Simulation summary

Q: What does r²SCAN+rVV10 give for interstitial H (H_{i}) in LaSb2 (Cmce)?
A: The binding energy of one added H atom is -0.29 eV, the volume that one added H atom takes up is 4.1 Å³ and the change of the cell's net moment with one H atom added is 0.00 μB.